Computed values

| compound | symmetry | system | functional | result | experimental value |
|---|---|---|---|---|---|
| B20 nickel monosilicide | - | (001) facet, 6.7 Å film | r2SCAN | electron work function 4.66 eV | NiSi (Pnma): work function 4.84 eV |
| GaN (gallium nitride) | P6<sub>3</sub>mc | V<sub>N</sub><sup>0</sup> defect, under +3.6% of biaxial strain in the (0001) plane, 36-atom cell, N-rich | PET-OMat-S (machine-learned potential) | defect formation enthalpy ΔH<sub>f</sub> 2.79 eV | - |
| anti-CdCl2-type cesium oxide | - | (11-20) facet, 4.1 Å film | r2SCAN | surface energy σ 0.17 J/m2 | - |
| In4ScAlAs6 | P3m1 | - | PET-MAD-S 1.6 (machine-learned potential) | enthalpy of formation -0.52 eV atom⁻¹ | - |